First-principles data

TiRuTe in F-43m, #216 was studied in r²SCAN+rVV10, where its magnetic moment per atom equals 0.00 Bohr magnetons per atom.
Be10O7N2 in P3m1, #156 was studied in DFT-r2SCAN, where its E_hull (compound itself excluded from the hull) equals 44 meV atom⁻¹ and its cohesive energy E_c equals 6.02 eV/atom.
LiGaSb2 in Pca21 was studied in r²SCAN+rVV10, where its shear elastic modulus equals 21 GPa and its elastic modulus (E) equals 53 GPa.
CsGaS2-mC16 in C2/c was studied in DFT-HSE06, where its electron Fermi-surface complexity factor calculated with the HSE06 hybrid functional equals 1.1, its HSE06 electron effective mass along the lightest direction equals 0.33 m_0, its effective mass m* of electrons along the axis of largest mass from the HSE06 hybrid functional equals 0.72 m_0, its minimum vertical separation between the two lowest conduction bands near the CBM (HSE06) equals 0.32 eV, its assured HSE06 conduction-band complexity factor equals 1 and its assured electron density-of-states effective mass (HSE06) equals 0.33 m_0.
Within DFT-r2SCAN, LiTi3C2O2 in R-3m, #166 (spin-orbit: if heavy) is found to have a ρ_ph(300 K) along the best-conducting direction (r2SCAN, SOC-corrected where applicable) of 11.17 μΩ cm, a r2SCAN electrical resistivity anisotropy ratio (max/min, including any SOC correction) of 73.14, a r2SCAN Ziman electron-phonon resistivity at 77 K, SOC-corrected where applicable of 0.66 μΩ cm, a temperature coefficient of the phonon-limited resistivity at 300 K of 0.514 % per K, a Drude relaxation time at 300 K (r2SCAN, with any spin-orbit correction) of 19.2 fs and an unscreened plasma frequency (r2SCAN, spin-orbit corrected where applicable) of 3.91 eV.
Lu6BeI12 in R-3 was studied in DFT-HSE06, where its strongest IR-active phonon frequency from the HSE06 hybrid functional equals 499 cm⁻¹, its band strength A of the most intense infrared absorption with the HSE06 hybrid functional equals 2859 km/mol per formula unit, its total IR intensity per unit volume (HSE06) equals 7.71 km/mol per Å³, its HSE06 IR intensity ratio I_max/ΣI equals 51 % and its HSE06 maximum zone-center phonon frequency without the non-analytical term correction equals 516 cm⁻¹.
Within r²SCAN+rVV10, ScB in Cmcm, #63 (remark: the magnetic order is undecided) is found to have a maximum local magnetic moment of 0.12 μ_B, a saturation magnetic polarisation J_s of 0.11 T and a magnitude of the spin polarization at the Fermi level of 48 %.
BiGaO2 in R-3m, #166 was studied in DFT-r2SCAN, where its magnetic moment per atom equals 0.00 Bohr magnetons per atom.